Computed values

With the study of doping limits (r2SCAN, against HSE06's band edges), we obtain for CN2OZn2 (P-4m2) a p-type pinning level E_pin − E_VBM of 0.66 eV and a depth of the n-type pinning level below the bottom of the conduction band of 0.77 eV.
With HSE06 hybrid DFT, we obtain for Ba3CaMgN6Si2 (P-1) a calculated Eg^dir of 2.96 eV and a bandgap calculated with spin–orbit coupling (SOC) of 2.82 eV.